First-principles data

We ran DD-PBE0 + transition-state theory with r²SCAN prefactors on amorphous Ga₂O₃ containing an H_i defect (number of atoms: 180, sample index: 2) (remark: a learned potential made the glass; the activation energy is too high, to judge by measurements) and found that its defect diffusivity at 100 °C in charge state +1, as log10(D in cm²/s) is -18.0, its defect diffusivity at 200 °C in charge state +1, as log10(D in cm²/s) is -14.4, its defect diffusivity at 300 °C in charge state +1, as log10(D in cm²/s) is -12.1 and its defect diffusivity at 400 °C in charge state +1, as log10(D in cm²/s) is -10.5.

We ran HISS + transition-state theory with r²SCAN prefactors on low-density a-InGaZnO₄ (4.75 g/cm³) with interstitial H (number of atoms: 168, sample index: 2) (remark: a learned potential made the glass; the activation energy is too high, to judge by measurements) and found that its log10 D_eff [cm²/s] (T = 100 °C, EF = CBM, trapping at q = -1) is -25.4, its log10 D_eff [cm²/s] (T = 200 °C, EF = CBM, trapping at q = -1) is -20.4, its log10 D_eff [cm²/s] (T = 300 °C, EF = CBM, trapping at q = -1) is -17.1 and its log10 D_eff [cm²/s] (T = 400 °C, EF = CBM, trapping at q = -1) is -14.8.

We ran DD-PBE0 + transition-state theory with r²SCAN prefactors on interstitial H in non-crystalline Ga-Zn oxide of metal ratio Ga:Zn = 1:1 (number of atoms: 162, sample index: 4) (remark: a learned potential made the glass; the activation energy is too high, to judge by measurements) and found that its defect diffusivity at 100 °C in charge state +1, as log10(D in cm²/s) is -18.6, its defect diffusivity at 200 °C in charge state +1, as log10(D in cm²/s) is -14.9, its defect diffusivity at 300 °C in charge state +1, as log10(D in cm²/s) is -12.5 and its defect diffusivity at 400 °C in charge state +1, as log10(D in cm²/s) is -10.9.

When H interstitial in 2:1:2 (In:Ga:Zn) amorphous In-Ga-Zn oxide (number of atoms: 161, sample index: 1) is calculated with HSE06 (relaxed in HSE06) + transition-state theory with r²SCAN prefactors (remark: a learned potential made the glass; the activation energy is too high, to judge by measurements), the defect diffusivity at 100 °C in charge state +1, as log10(D in cm²/s) is -16.1, the defect diffusivity at 200 °C in charge state +1, as log10(D in cm²/s) is -12.8, the defect diffusivity at 300 °C in charge state +1, as log10(D in cm²/s) is -10.7 and the defect diffusivity at 400 °C in charge state +1, as log10(D in cm²/s) is -9.3.

When an O vacancy in amorphous In-Ga-Zn oxide (In:Ga:Zn = 4:1:1) (174-atom sample no. 6) is calculated with HSE06 (relaxed in HSE06) + transition-state theory with r²SCAN prefactors (remark: a learned potential made the glass; not checked against measurements; the highest saddle's energy is only estimated), the log10 D_eff [cm²/s] (T = 200 °C, EF = CBM, trapping at q = 0) is -11.2, the log10 D_eff [cm²/s] (T = 300 °C, EF = CBM, trapping at q = 0) is -9.5 and the log10 D_eff [cm²/s] (T = 400 °C, EF = CBM, trapping at q = 0) is -8.4.

We ran HSE06 + transition-state theory with r²SCAN prefactors on oxygen vacancy in 1:2:1 amorphous In-Ga-Zn oxide (In:Ga:Zn cation ratio) (number of atoms: 171, sample index: 8) (remark: a learned potential made the glass; not checked against measurements; the highest saddle's energy is only estimated; corrected for the glass's own relaxation) and found that its log10 D_eff [cm²/s] (T = 100 °C, EF = CBM, trapping at q = 0) is -20.5, its log10 D_eff [cm²/s] (T = 200 °C, EF = CBM, trapping at q = 0) is -16.2, its log10 D_eff [cm²/s] (T = 300 °C, EF = CBM, trapping at q = 0) is -13.5 and its log10 D_eff [cm²/s] (T = 400 °C, EF = CBM, trapping at q = 0) is -11.6.

We ran r²SCAN + transition-state theory on an O vacancy in amorphous In-Ga-Zn oxide (In:Ga:Zn = 5:1:6) (162-atom sample no. 5) (remark: a learned potential made the glass; not checked against measurements) and found that its defect diffusivity at 100 °C in charge state +2, as log10(D in cm²/s) is -15.0, its defect diffusivity at 200 °C in charge state +2, as log10(D in cm²/s) is -12.1, its defect diffusivity at 300 °C in charge state +2, as log10(D in cm²/s) is -10.2 and its defect diffusivity at 400 °C in charge state +2, as log10(D in cm²/s) is -8.9.

We ran HSE06 + transition-state theory with r²SCAN prefactors on oxygen vacancy in 1:1:4 amorphous In-Ga-Zn oxide (In:Ga:Zn cation ratio) (number of atoms: 156, sample index: 1) (remark: a learned potential made the glass; not checked against measurements) and found that its defect diffusivity at 100 °C in charge state +2, as log10(D in cm²/s) is -24.2, its defect diffusivity at 200 °C in charge state +2, as log10(D in cm²/s) is -19.4, its defect diffusivity at 300 °C in charge state +2, as log10(D in cm²/s) is -16.3 and its defect diffusivity at 400 °C in charge state +2, as log10(D in cm²/s) is -14.1.

We ran HSE06 + transition-state theory with r²SCAN prefactors on an O vacancy in amorphous In-Ga oxide (In:Ga = 3:1) (180-atom sample no. 7) (remark: a learned potential made the glass; not checked against measurements) and found that its defect diffusivity at 100 °C in charge state +2, as log10(D in cm²/s) is -23.6, its defect diffusivity at 200 °C in charge state +2, as log10(D in cm²/s) is -19.3, its defect diffusivity at 300 °C in charge state +2, as log10(D in cm²/s) is -16.6 and its defect diffusivity at 400 °C in charge state +2, as log10(D in cm²/s) is -14.6.

When interstitial H in non-crystalline In-Ga oxide of metal ratio In:Ga = 1:5 (number of atoms: 180, sample index: 6) is calculated with r²SCAN + transition-state theory (remark: a learned potential made the glass; the activation energy is too high, to judge by measurements), the defect diffusivity at 100 °C in charge state +1, as log10(D in cm²/s) is -22.7, the defect diffusivity at 200 °C in charge state +1, as log10(D in cm²/s) is -18.3, the defect diffusivity at 300 °C in charge state +1, as log10(D in cm²/s) is -15.3 and the defect diffusivity at 400 °C in charge state +1, as log10(D in cm²/s) is -13.2.

We ran r²SCAN + transition-state theory on V_O in amorphous Ga-Zn-O (Ga:Zn = 5:1 at. ratio) (number of atoms: 174, sample index: 8) (remark: a learned potential made the glass; not checked against measurements) and found that its log10 D_eff [cm²/s] (T = 100 °C, EF = CBM, trapping at q = 0) is -26.7, its log10 D_eff [cm²/s] (T = 200 °C, EF = CBM, trapping at q = 0) is -21.4, its log10 D_eff [cm²/s] (T = 300 °C, EF = CBM, trapping at q = 0) is -17.9 and its log10 D_eff [cm²/s] (T = 400 °C, EF = CBM, trapping at q = 0) is -15.4.

When V_O in amorphous In-Ga-O (In:Ga = 2:1 at. ratio) (number of atoms: 180, sample index: 7) is calculated with HISS + transition-state theory with r²SCAN prefactors (remark: a learned potential made the glass; not checked against measurements; corrected for the glass's own relaxation), the defect diffusivity at 100 °C in charge state +2, as log10(D in cm²/s) is -24.5, the defect diffusivity at 200 °C in charge state +2, as log10(D in cm²/s) is -19.4, the defect diffusivity at 300 °C in charge state +2, as log10(D in cm²/s) is -16.1 and the defect diffusivity at 400 °C in charge state +2, as log10(D in cm²/s) is -13.7.

We ran DD-PBE0 + transition-state theory with r²SCAN prefactors on H interstitial in 1:3:2 (In:Ga:Zn) amorphous In-Ga-Zn oxide (number of atoms: 168, sample index: 1) (remark: a learned potential made the glass; the activation energy is too high, to judge by measurements) and found that its defect diffusivity at 100 °C in charge state +1, as log10(D in cm²/s) is -19.8, its defect diffusivity at 200 °C in charge state +1, as log10(D in cm²/s) is -15.9, its defect diffusivity at 300 °C in charge state +1, as log10(D in cm²/s) is -13.3 and its defect diffusivity at 400 °C in charge state +1, as log10(D in cm²/s) is -11.5.

We ran DD-PBE0 + transition-state theory with r²SCAN prefactors on H interstitial in 2:3:1 (In:Ga:Zn) amorphous In-Ga-Zn oxide (number of atoms: 174, sample index: 5) (remark: a learned potential made the glass; the activation energy is too high, to judge by measurements) and found that its defect diffusivity at 100 °C in charge state +1, as log10(D in cm²/s) is -22.4, its defect diffusivity at 200 °C in charge state +1, as log10(D in cm²/s) is -17.9, its defect diffusivity at 300 °C in charge state +1, as log10(D in cm²/s) is -15.0 and its defect diffusivity at 400 °C in charge state +1, as log10(D in cm²/s) is -12.9.

We ran HSE06 + transition-state theory with r²SCAN prefactors on H interstitial in 3:1:2 (In:Ga:Zn) amorphous In-Ga-Zn oxide (number of atoms: 168, sample index: 6) (remark: a learned potential made the glass; the activation energy is too high, to judge by measurements; the highest saddle's energy is only estimated; corrected for the glass's own relaxation) and found that its defect diffusivity at 100 °C in charge state +1, as log10(D in cm²/s) is -16.4, its defect diffusivity at 200 °C in charge state +1, as log10(D in cm²/s) is -13.4, its defect diffusivity at 300 °C in charge state +1, as log10(D in cm²/s) is -11.5 and its defect diffusivity at 400 °C in charge state +1, as log10(D in cm²/s) is -10.1.

When interstitial H in amorphous In-Ga-Zn oxide (In:Ga:Zn = 3:2:1) (174-atom sample no. 3) is calculated with DD-PBE0 + transition-state theory with r²SCAN prefactors (remark: a learned potential made the glass; the activation energy is too high, to judge by measurements), the defect diffusivity at 100 °C in charge state +1, as log10(D in cm²/s) is -20.2, the defect diffusivity at 200 °C in charge state +1, as log10(D in cm²/s) is -16.0, the defect diffusivity at 300 °C in charge state +1, as log10(D in cm²/s) is -13.2 and the defect diffusivity at 400 °C in charge state +1, as log10(D in cm²/s) is -11.2.

We ran r²SCAN + transition-state theory on V_O in amorphous In-Zn-O (In:Zn = 1:1 at. ratio) (number of atoms: 162, sample index: 7) (remark: a learned potential made the glass; not checked against measurements; corrected for the glass's own relaxation) and found that its defect diffusivity at 100 °C in charge state +2, as log10(D in cm²/s) is -18.8, its defect diffusivity at 200 °C in charge state +2, as log10(D in cm²/s) is -15.1, its defect diffusivity at 300 °C in charge state +2, as log10(D in cm²/s) is -12.7 and its defect diffusivity at 400 °C in charge state +2, as log10(D in cm²/s) is -11.1.

When interstitial H in amorphous In-Ga-Zn oxide (In:Ga:Zn = 5:1:3) (mean over samples) is calculated with HSE06 + transition-state theory with r²SCAN prefactors (remark: a learned potential made the glass; the activation energy is too high, to judge by measurements), the log10 D_eff [cm²/s] (T = 100 °C, EF = CBM, trapping at q = -1) is -19.8, the log10 D_eff [cm²/s] (T = 200 °C, EF = CBM, trapping at q = -1) is -15.8, the log10 D_eff [cm²/s] (T = 300 °C, EF = CBM, trapping at q = -1) is -13.3 and the log10 D_eff [cm²/s] (T = 400 °C, EF = CBM, trapping at q = -1) is -11.5.

When H interstitial in 1:4:1 (In:Ga:Zn) amorphous In-Ga-Zn oxide (number of atoms: 174, sample index: 7) is calculated with DD-PBE0 + transition-state theory with r²SCAN prefactors (remark: a learned potential made the glass; the activation energy is too high, to judge by measurements), the log10 D_eff [cm²/s] (T = 100 °C, EF = CBM, trapping at q = -1) is -22.7, the log10 D_eff [cm²/s] (T = 200 °C, EF = CBM, trapping at q = -1) is -18.2, the log10 D_eff [cm²/s] (T = 300 °C, EF = CBM, trapping at q = -1) is -15.3 and the log10 D_eff [cm²/s] (T = 400 °C, EF = CBM, trapping at q = -1) is -13.3.

When interstitial H in amorphous In-Ga-Zn oxide (In:Ga:Zn = 1:3:6) (154-atom sample no. 2) is calculated with r²SCAN + transition-state theory (remark: a learned potential made the glass; the activation energy is too high, to judge by measurements), the log10 D_eff [cm²/s] (T = 100 °C, EF = CBM, trapping at q = -1) is -17.6, the log10 D_eff [cm²/s] (T = 200 °C, EF = CBM, trapping at q = -1) is -14.0, the log10 D_eff [cm²/s] (T = 300 °C, EF = CBM, trapping at q = -1) is -11.7 and the log10 D_eff [cm²/s] (T = 400 °C, EF = CBM, trapping at q = -1) is -10.1.

We ran DD-PBE0 + transition-state theory with r²SCAN prefactors on V_O in amorphous In-Ga-O (In:Ga = 1:2 at. ratio) (number of atoms: 180, sample index: 3) (remark: a learned potential made the glass; not checked against measurements; the highest saddle's energy is only estimated) and found that its defect diffusivity at 100 °C in charge state +2, as log10(D in cm²/s) is -14.9, its defect diffusivity at 200 °C in charge state +2, as log10(D in cm²/s) is -11.8, its defect diffusivity at 300 °C in charge state +2, as log10(D in cm²/s) is -9.9 and its defect diffusivity at 400 °C in charge state +2, as log10(D in cm²/s) is -8.7.

When an O vacancy in amorphous In-Ga-Zn oxide (In:Ga:Zn = 4:2:3) (168-atom sample no. 4) is calculated with HSE06 + transition-state theory with r²SCAN prefactors (remark: a learned potential made the glass; not checked against measurements), the log10 D_eff [cm²/s] (T = 100 °C, EF = CBM, trapping at q = 0) is -18.6, the log10 D_eff [cm²/s] (T = 200 °C, EF = CBM, trapping at q = 0) is -15.2, the log10 D_eff [cm²/s] (T = 300 °C, EF = CBM, trapping at q = 0) is -12.9 and the log10 D_eff [cm²/s] (T = 400 °C, EF = CBM, trapping at q = 0) is -11.3.

We ran DD-PBE0 + transition-state theory with r²SCAN prefactors on H interstitial in 3:1:2 (In:Sn:Zn) amorphous In-Sn-Zn oxide (number of atoms: 145, sample index: 4) (remark: a learned potential made the glass; the activation energy is too high, to judge by measurements) and found that its defect diffusivity at 100 °C in charge state +1, as log10(D in cm²/s) is -16.7, its defect diffusivity at 200 °C in charge state +1, as log10(D in cm²/s) is -13.6, its defect diffusivity at 300 °C in charge state +1, as log10(D in cm²/s) is -11.6 and its defect diffusivity at 400 °C in charge state +1, as log10(D in cm²/s) is -10.2.

We ran HSE06 + transition-state theory with r²SCAN prefactors on V_O in amorphous Ga-Zn-O (Ga:Zn = 2:1 at. ratio) (number of atoms: 168, sample index: 4) (remark: a learned potential made the glass; not checked against measurements) and found that its log10 D_eff [cm²/s] (T = 100 °C, EF = CBM, trapping at q = 0) is -29.6, its log10 D_eff [cm²/s] (T = 200 °C, EF = CBM, trapping at q = 0) is -23.5, its log10 D_eff [cm²/s] (T = 300 °C, EF = CBM, trapping at q = 0) is -19.5 and its log10 D_eff [cm²/s] (T = 400 °C, EF = CBM, trapping at q = 0) is -16.6.

We ran HISS + transition-state theory with r²SCAN prefactors on interstitial H in amorphous Ga-Zn oxide (Ga:Zn = 1:5) (150-atom sample no. 2) (remark: a learned potential made the glass; the activation energy is too high, to judge by measurements) and found that its log10 D_eff [cm²/s] (T = 100 °C, EF = CBM, trapping at q = -1) is -20.9, its log10 D_eff [cm²/s] (T = 200 °C, EF = CBM, trapping at q = -1) is -16.8, its log10 D_eff [cm²/s] (T = 300 °C, EF = CBM, trapping at q = -1) is -14.1 and its log10 D_eff [cm²/s] (T = 400 °C, EF = CBM, trapping at q = -1) is -12.2.

We ran DD-PBE0 + transition-state theory with r²SCAN prefactors on V_O in amorphous In-Zn-O (In:Zn = 5:1 at. ratio) (mean over samples) (remark: a learned potential made the glass; not checked against measurements) and found that its defect diffusivity at 100 °C in charge state +2, as log10(D in cm²/s) is -17.1, its defect diffusivity at 200 °C in charge state +2, as log10(D in cm²/s) is -13.8, its defect diffusivity at 300 °C in charge state +2, as log10(D in cm²/s) is -11.6 and its defect diffusivity at 400 °C in charge state +2, as log10(D in cm²/s) is -10.2.

We ran HSE06 + transition-state theory with r²SCAN prefactors on interstitial H in amorphous In-Ga-Zn oxide (In:Ga:Zn = 1:1:2) (mean over samples) (remark: a learned potential made the glass; the activation energy is too high, to judge by measurements) and found that its log10 D_eff [cm²/s] (T = 100 °C, EF = CBM, trapping at q = -1) is -17.9, its log10 D_eff [cm²/s] (T = 200 °C, EF = CBM, trapping at q = -1) is -14.4, its log10 D_eff [cm²/s] (T = 300 °C, EF = CBM, trapping at q = -1) is -12.2 and its log10 D_eff [cm²/s] (T = 400 °C, EF = CBM, trapping at q = -1) is -10.7.

When H interstitial in 10:1:1 (In:Ga:Zn) amorphous In-Ga-Zn oxide (number of atoms: 177, sample index: 2) is calculated with r²SCAN + transition-state theory (remark: a learned potential made the glass; the activation energy is too high, to judge by measurements), the defect diffusivity at 100 °C in charge state +1, as log10(D in cm²/s) is -19.9, the defect diffusivity at 200 °C in charge state +1, as log10(D in cm²/s) is -15.8, the defect diffusivity at 300 °C in charge state +1, as log10(D in cm²/s) is -13.1 and the defect diffusivity at 400 °C in charge state +1, as log10(D in cm²/s) is -11.2.

When V_O in amorphous Ga-Zn-O (Ga:Zn = 1:2 at. ratio) (number of atoms: 156, sample index: 7) is calculated with HSE06 + transition-state theory with r²SCAN prefactors (remark: a learned potential made the glass; not checked against measurements; corrected for the glass's own relaxation), the log10 D_eff [cm²/s] (T = 100 °C, EF = CBM, trapping at q = 0) is -21.1, the log10 D_eff [cm²/s] (T = 200 °C, EF = CBM, trapping at q = 0) is -16.4, the log10 D_eff [cm²/s] (T = 300 °C, EF = CBM, trapping at q = 0) is -13.5 and the log10 D_eff [cm²/s] (T = 400 °C, EF = CBM, trapping at q = 0) is -11.6.

When oxygen vacancy in 2:1:1 amorphous In-Ga-Zn oxide (In:Ga:Zn cation ratio) (number of atoms: 171, sample index: 1) is calculated with HISS + transition-state theory with r²SCAN prefactors (remark: a learned potential made the glass; not checked against measurements; corrected for the glass's own relaxation), the defect diffusivity at 100 °C in charge state +2, as log10(D in cm²/s) is -23.6, the defect diffusivity at 200 °C in charge state +2, as log10(D in cm²/s) is -18.7, the defect diffusivity at 300 °C in charge state +2, as log10(D in cm²/s) is -15.4 and the defect diffusivity at 400 °C in charge state +2, as log10(D in cm²/s) is -13.1.

When V_O in amorphous In-Zn-O (In:Zn = 1:2 at. ratio) (mean over samples) is calculated with HSE06 + transition-state theory with r²SCAN prefactors (remark: a learned potential made the glass; not checked against measurements), the defect diffusivity at 100 °C in charge state +2, as log10(D in cm²/s) is -17.5, the defect diffusivity at 200 °C in charge state +2, as log10(D in cm²/s) is -14.0, the defect diffusivity at 300 °C in charge state +2, as log10(D in cm²/s) is -11.8 and the defect diffusivity at 400 °C in charge state +2, as log10(D in cm²/s) is -10.3.

When H interstitial in 2:2:1 (In:Ga:Zn) amorphous In-Ga-Zn oxide (mean over samples) is calculated with DD-PBE0 + transition-state theory with r²SCAN prefactors (remark: a learned potential made the glass; the activation energy is too high, to judge by measurements), the log10 D_eff [cm²/s] (T = 100 °C, EF = CBM, trapping at q = -1) is -19.7, the log10 D_eff [cm²/s] (T = 200 °C, EF = CBM, trapping at q = -1) is -15.8, the log10 D_eff [cm²/s] (T = 300 °C, EF = CBM, trapping at q = -1) is -13.2 and the log10 D_eff [cm²/s] (T = 400 °C, EF = CBM, trapping at q = -1) is -11.4.